DFT results

O vacancy with added 2 Cl near the interface of SiO2 on Si(001) (model 2), 0.8 Å from interface 1 on the Si side; TASK (remark: one site in one model; one charge is only metastable; the passivant doesn't stay bonded at the defect; includes a wider rearrangement of the stack; the same calculation in HSE06 missed its lab check); (0/-2) charge transition level above the Si VBM 1.61 eV